According to DFT (r2SCAN), tetragonal Al5CuFe4 (P4/mmm) has a plasma energy ħω_p of 3.42 eV, an RMS Fermi velocity of 3.84 ×10⁵ m/s, a bulk resistivity × electron mean free path of 17.2 ×10⁻¹⁶ Ω m², a plasma frequency along the direction where it is lowest of 1.55 eV, a maximum plasma energy ħω_p of 4.04 eV and a ρλ product along the best axis of 12.3 ×10⁻¹⁶ Ω m². According to r2SCAN+U, Sr4Ti4O11 (Pmm2) has a plasma energy ħω_p of 1.90 eV, an RMS Fermi velocity of 2.86 ×10⁵ m/s, a bulk resistivity × electron mean free path of 40.5 ×10⁻¹⁶ Ω m², a plasma frequency along the direction where it is lowest of 1.70 eV, a maximum plasma energy ħω_p of 2.01 eV and a ρλ product along the best axis of 38.5 ×10⁻¹⁶ Ω m². At the DFT (r2SCAN) level, tetragonal CaIr2SiZn (P4/nmm) shows a plasma energy ħω_p of 3.43 eV, an RMS Fermi velocity of 5.85 ×10⁵ m/s, a bulk resistivity × electron mean free path of 25.1 ×10⁻¹⁶ Ω m², a plasma frequency along the direction where it is lowest of 3.35 eV, a maximum plasma energy ħω_p of 3.46 eV and a ρλ product along the best axis of 24.2 ×10⁻¹⁶ Ω m². At the DFT (r2SCAN) level, monoclinic Co2Sn4Y3 (C2/m) shows a plasma energy ħω_p of 2.04 eV, an RMS Fermi velocity of 2.78 ×10⁵ m/s, a bulk resistivity × electron mean free path of 35.9 ×10⁻¹⁶ Ω m², a plasma frequency along the direction where it is lowest of 1.89 eV, a maximum plasma energy ħω_p of 2.25 eV and a ρλ product along the best axis of 30.9 ×10⁻¹⁶ Ω m². At the DFT (r2SCAN) level, tetragonal AuY2Zn (P4/mmm) shows a plasma energy ħω_p of 3.97 eV, an RMS Fermi velocity of 5.06 ×10⁵ m/s, a bulk resistivity × electron mean free path of 17.0 ×10⁻¹⁶ Ω m², a plasma frequency along the direction where it is lowest of 3.64 eV, a maximum plasma energy ħω_p of 4.57 eV and a ρλ product along the best axis of 14.0 ×10⁻¹⁶ Ω m². According to DFT (r2SCAN), hexagonal CaPdZn (P-62m) has a plasma energy ħω_p of 4.54 eV, an RMS Fermi velocity of 6.88 ×10⁵ m/s, a bulk resistivity × electron mean free path of 17.3 ×10⁻¹⁶ Ω m², a plasma frequency along the direction where it is lowest of 4.45 eV, a maximum plasma energy ħω_p of 4.59 eV and a ρλ product along the best axis of 16.9 ×10⁻¹⁶ Ω m². At the DFT (r2SCAN) level, Co2MnAl (Fm-3m) shows a plasma energy ħω_p of 2.20 eV, an RMS Fermi velocity of 2.32 ×10⁵ m/s, a bulk resistivity × electron mean free path of 26.6 ×10⁻¹⁶ Ω m² and a charge-current spin polarization P_j of 50 %. At the DFT (r2SCAN) level, hexagonal Ir3Sc2Si (P63/mmc) shows a plasma energy ħω_p of 3.34 eV, an RMS Fermi velocity of 3.72 ×10⁵ m/s, a bulk resistivity × electron mean free path of 17.9 ×10⁻¹⁶ Ω m², a plasma frequency along the direction where it is lowest of 2.52 eV, a maximum plasma energy ħω_p of 4.56 eV and a ρλ product along the best axis of 10.9 ×10⁻¹⁶ Ω m². According to DFT (r2SCAN), monoclinic Ag2Ga7Zn2 (C2/c) has a plasma energy ħω_p of 4.54 eV, an RMS Fermi velocity of 7.16 ×10⁵ m/s, a bulk resistivity × electron mean free path of 18.5 ×10⁻¹⁶ Ω m², a plasma frequency along the direction where it is lowest of 4.10 eV, a maximum plasma energy ħω_p of 4.98 eV and a ρλ product along the best axis of 16.3 ×10⁻¹⁶ Ω m². At the DFT (r2SCAN) level, Mg2Pd5Pt5 (C2/m) shows a plasma energy ħω_p of 4.33 eV, an RMS Fermi velocity of 3.38 ×10⁵ m/s, a bulk resistivity × electron mean free path of 10.4 ×10⁻¹⁶ Ω m², a plasma frequency along the direction where it is lowest of 2.76 eV, a maximum plasma energy ħω_p of 4.93 eV and a ρλ product along the best axis of 8.30 ×10⁻¹⁶ Ω m². According to DFT (r2SCAN), hexagonal SSc (P63/mmc) has a plasma energy ħω_p of 3.89 eV, an RMS Fermi velocity of 4.39 ×10⁵ m/s, a bulk resistivity × electron mean free path of 15.2 ×10⁻¹⁶ Ω m², a plasma frequency along the direction where it is lowest of 3.49 eV, a maximum plasma energy ħω_p of 4.58 eV and a ρλ product along the best axis of 10.8 ×10⁻¹⁶ Ω m². According to r2SCAN+U, trigonal AgF6Ni3O2 (P-3m1) has a plasma energy ħω_p of 0.96 eV, an RMS Fermi velocity of 1.40 ×10⁵ m/s, a bulk resistivity × electron mean free path of 85.1 ×10⁻¹⁶ Ω m², a plasma frequency along the direction where it is lowest of 0.63 eV, a maximum plasma energy ħω_p of 1.09 eV and a ρλ product along the best axis of 72.9 ×10⁻¹⁶ Ω m². According to DFT (r2SCAN), cubic Ca2Rh (Fm-3m) has a plasma energy ħω_p of 3.83 eV, an RMS Fermi velocity of 4.24 ×10⁵ m/s and a bulk resistivity × electron mean free path of 14.9 ×10⁻¹⁶ Ω m². According to DFT (r2SCAN), YAuAl (P-6m2) has a plasma energy ħω_p of 3.77 eV, an RMS Fermi velocity of 5.81 ×10⁵ m/s, a bulk resistivity × electron mean free path of 21.4 ×10⁻¹⁶ Ω m², a plasma frequency along the direction where it is lowest of 3.61 eV, a maximum plasma energy ħω_p of 4.08 eV and a ρλ product along the best axis of 17.1 ×10⁻¹⁶ Ω m². According to DFT (r2SCAN), rhombohedral CuMg (R-3m) has a plasma energy ħω_p of 7.62 eV, an RMS Fermi velocity of 9.06 ×10⁵ m/s, a bulk resistivity × electron mean free path of 8.36 ×10⁻¹⁶ Ω m², a plasma frequency along the direction where it is lowest of 7.48 eV, a maximum plasma energy ħω_p of 7.68 eV and a ρλ product along the best axis of 8.26 ×10⁻¹⁶ Ω m². At the DFT (r2SCAN) level, TaRhIrGa (I-4m2) shows a plasma energy ħω_p of 2.64 eV, an RMS Fermi velocity of 4.49 ×10⁵ m/s, a bulk resistivity × electron mean free path of 38.3 ×10⁻¹⁶ Ω m², a plasma frequency along the direction where it is lowest of 1.75 eV, a maximum plasma energy ħω_p of 3.85 eV and a ρλ product along the best axis of 19.7 ×10⁻¹⁶ Ω m². At the DFT (r2SCAN) level, orthorhombic In3Ni5RhSn3 (Pmm2) shows a plasma energy ħω_p of 4.70 eV, an RMS Fermi velocity of 5.34 ×10⁵ m/s, a bulk resistivity × electron mean free path of 13.3 ×10⁻¹⁶ Ω m², a plasma frequency along the direction where it is lowest of 2.66 eV, a maximum plasma energy ħω_p of 6.89 eV and a ρλ product along the best axis of 7.04 ×10⁻¹⁶ Ω m². According to DFT (r2SCAN), Sr3Au2Al4 (C2/m) has a plasma energy ħω_p of 4.04 eV, an RMS Fermi velocity of 5.74 ×10⁵ m/s, a bulk resistivity × electron mean free path of 18.8 ×10⁻¹⁶ Ω m², a plasma frequency along the direction where it is lowest of 3.43 eV, a maximum plasma energy ħω_p of 4.67 eV and a ρλ product along the best axis of 14.6 ×10⁻¹⁶ Ω m². At the DFT (r2SCAN) level, Hf3Ni2Ru (P4/mmm) shows a plasma energy ħω_p of 4.60 eV, an RMS Fermi velocity of 4.57 ×10⁵ m/s, a bulk resistivity × electron mean free path of 11.1 ×10⁻¹⁶ Ω m², a plasma frequency along the direction where it is lowest of 4.00 eV, a maximum plasma energy ħω_p of 4.87 eV and a ρλ product along the best axis of 9.95 ×10⁻¹⁶ Ω m². According to DFT (r2SCAN), hexagonal BaGa4Mg6 (P-6m2) has a plasma energy ħω_p of 3.62 eV, an RMS Fermi velocity of 6.50 ×10⁵ m/s, a bulk resistivity × electron mean free path of 25.2 ×10⁻¹⁶ Ω m², a plasma frequency along the direction where it is lowest of 3.35 eV, a maximum plasma energy ħω_p of 4.10 eV and a ρλ product along the best axis of 19.9 ×10⁻¹⁶ Ω m². According to DFT (r2SCAN), Cu3Au4Zn2 (C2/m) has a plasma energy ħω_p of 7.57 eV, an RMS Fermi velocity of 11.6 ×10⁵ m/s, a bulk resistivity × electron mean free path of 10.3 ×10⁻¹⁶ Ω m², a plasma frequency along the direction where it is lowest of 6.85 eV, a maximum plasma energy ħω_p of 8.14 eV and a ρλ product along the best axis of 8.99 ×10⁻¹⁶ Ω m². According to DFT (r2SCAN), orthorhombic AuP3 (Pmmn) has a plasma energy ħω_p of 2.17 eV, an RMS Fermi velocity of 4.07 ×10⁵ m/s, a bulk resistivity × electron mean free path of 46.1 ×10⁻¹⁶ Ω m², a plasma frequency along the direction where it is lowest of 1.79 eV, a maximum plasma energy ħω_p of 2.77 eV and a ρλ product along the best axis of 30.1 ×10⁻¹⁶ Ω m². At the DFT (r2SCAN) level, Hf3RuGa3 (Cmcm) shows a plasma energy ħω_p of 3.99 eV, an RMS Fermi velocity of 4.69 ×10⁵ m/s, a bulk resistivity × electron mean free path of 15.4 ×10⁻¹⁶ Ω m², a plasma frequency along the direction where it is lowest of 3.06 eV, a maximum plasma energy ħω_p of 5.38 eV and a ρλ product along the best axis of 8.48 ×10⁻¹⁶ Ω m². At the r2SCAN+rVV10 level, Cs3GaTe4 (Imm2) shows a plasma energy ħω_p of 2.28 eV, an RMS Fermi velocity of 4.66 ×10⁵ m/s, a bulk resistivity × electron mean free path of 69.6 ×10⁻¹⁶ Ω m², a plasma frequency along the direction where it is lowest of 0.32 eV, a maximum plasma energy ħω_p of 3.91 eV and a ρλ product along the best axis of 26.3 ×10⁻¹⁶ Ω m².